Computed values

trigonal O14 P2 Pb3 Te1 Zn3 [P321, No. 150] / r2SCAN meta-GGA / formation enthalpy -1.83 eV per atom
KBePS4 [I-4] / r2SCAN+rVV10 / formation enthalpy -0.92 eV per atom
orthorhombic Te5 Zr1 [Cmcm, No. 63] / r2SCAN+rVV10 / formation enthalpy -0.57 eV per atom
tetragonal Nb1 O3 Rb1 [P4mm, No. 99] / r2SCAN+rVV10 / formation enthalpy -2.76 eV per atom
trigonal Ga2 Se1 Te1 [P-3m1, No. 164] / vdW-DF-cx / formation enthalpy -0.40 eV per atom
trigonal C1 Ge1 Mo1 Ti1 [P3m1, No. 156] / r2SCAN meta-GGA / formation enthalpy -0.37 eV per atom
orthorhombic Al1 O4 Sb1 [Cmmm, No. 65] / r2SCAN meta-GGA / formation enthalpy -2.31 eV per atom
Ti2Nb3Ge3 [P3] / r2SCAN meta-GGA / formation enthalpy -0.59 eV per atom